First-principles data

SnAl$_7$Se$_6$S$_2$ (space group Cm, No. 8) (middle pair) was studied in r²SCAN+rVV10 (remark: doubtful: it includes the strain energy of another functional's geometry), where its pair association energy (negative favors association) equals -0.278 eV.

Within DFT (PBE), a $\mathrm{I_{Te}}$ center in a sheet of WTe$_2$ (1 out of 24) (remark: doubtful: it includes the strain energy of another functional's geometry) is found to have an energy of substitution of 1.26 eV.

HgZn2Se3 (space group Imm2) was studied in Stillinger-Weber (force field), where its bulk modulus B equals 60 GPa.

Measurements on Si (Fd-3m) find a bulk modulus of 97.7 GPa. Within DFT (PBE), Si is found to have a bulk modulus B of 89 GPa.

The (001) surface of rock-salt NaCl (space group Fm-3m) (5.6 Å film) was studied in r2SCAN meta-GGA (remark: doubtful), where its mean nearest-neighbour distance equals 2.751 Å and its minimum interatomic distance equals 2.751 Å.

GaIn$_5$P$_6$ (space group P3m1, No. 156) was studied in PET-OMat-S (machine-learned potential), where its second-order elastic constant C$_{44}$ equals 28.94 GPa, its Hill-averaged Poisson ratio equals 0.269 and its empirically estimated Vickers hardness equals 4.930 GPa.

Na$_2$SeO$_4$ (space group Fddd, No. 70) was studied in HSEsol, where its theoretical width of the largest electronic gap close to E$_F$ equals 5.428 eV and its theoretical energy gap between occupied and unoccupied states equals 5.428 eV.

A sheet of AgAlCl4 (space group C2/m) (3 layers) was studied in rev-vdW-DF2, where its electron affinity equals 3.77 eV.

Pb$_2$SrBaO$_6$ (space group Imm2, No. 44) was studied in LAK (remark: doubtful: the cell and its end members may not have kept one structure), where its mixing enthalpy with respect to Imma BaPbO$_3$ and Imma SrPbO$_3$ equals 5.392 meV atom⁻¹.

The (100) surface plane of Pb$_4$Pt (space group P4/nbm, No. 125) (thickness t = 6.7 Å) was studied in r2SCAN meta-GGA, where its work function equals 3.59 eV.

Within DFT (PBE), the (100) surface plane of Ni$_2$Fe$_3$ (space group C2/m, No. 12) (thickness t = 5.8 Å) is found to have a total magnetic moment per atom of 1.95 μB per atom.

The (100) surface plane of Si$_5$CGe$_4$ (space group Imm2, No. 44) (thickness t = 5.6 Å) was studied in DFT (PBEsol), where its mean nearest-neighbour distance equals 2.190 Å, its slab thickness between the outermost nuclei equals 4.689 Å and its minimum interatomic distance equals 1.800 Å.